Compound	Space group	Method	Threshold energy for direct absorption of 1 per micrometer [eV]	Calculated onset energy in excess of the band gap Eg [eV]	Threshold energy for direct absorption of 10 per micrometer [eV]	Absorption coefficient at 589 nm from direct transitions [per μm]	Ideal solar conversion efficiency of a 0.5 micron thick PV cell without phonon-assisted absorption [%]
Na2AlSi3O8(OH)	P-1	r2SCAN shifted to the HSE06 gap	7.10	0.58	8.21	0.00	0.0
PbPdSi(P2O7)2	P2_1/m	r2SCAN shifted to the HSE06 gap	5.24	1.22	5.65	0.00	0.0
K2Mg(SeO3)2	R-3m	r2SCAN shifted to the HSE06 gap	6.10	0.02	6.12	0.00	0.0
Li2Ni3F8	C2/m	r2SCAN+U shifted to the HSE06 gap	6.43	0.37	6.93	0.00	0.0
Cs(NH3)OH	P2_1/c	r2SCAN+rVV10 shifted to the HSE06 gap	6.14	0.29	6.83	0.00	0.0
C12H11Br2HgN3O2	P-1	r2SCAN+rVV10 shifted to the HSE06 gap	2.79	0.06	2.91	0.00	6.2
CsCu2F5	P2_1/c	r2SCAN shifted to the HSE06 gap	4.55	0.02	4.56	0.00	0.0
CoMnCrO4	P4_122	r2SCAN+U shifted to the HSE06 gap	3.36	0.21	3.65	0.00	1.8
C17H13ClN2O	P-1	r2SCAN+rVV10 shifted to the HSE06 gap	3.34	0.12	3.52	0.00	2.0
K2UI2Cl4	C2/m	r2SCAN+U shifted to the HSE06 gap	3.38	0.55	5.23	0.00	1.5
C11H4F3NS	P-1	r2SCAN+rVV10 shifted to the HSE06 gap	4.31	0.10	4.32	0.00	0.0
α-Ca2P2O7	-	r2SCAN shifted to the HSE06 gap	8.24	0.80	8.93	0.00	0.0